Computed values

| compound | symmetry | system | functional | remark | result |
|---|---|---|---|---|---|
| cubic PdMo | Pm-3m, No. 221 | - | MS2 | doubtful: it includes the strain energy of another functional's geometry | E_f 0.48 eV per atom |
| La2AsPO8 | I-4 | +2% uniaxial strain along [100] | DFT-r2SCAN | - | volume per atom 12.9 A^3/atom |
| trigonal Sc2CI2 | P-3m1, No. 164 | - | HSEsol | - | calculated minimum direct energy gap 1.912 eV |
| rhombohedral In2Ni2Mg3 | R-3m, No. 166 | - | DFT-HSE06 | - | volume per atom 17.6 A^3/atom |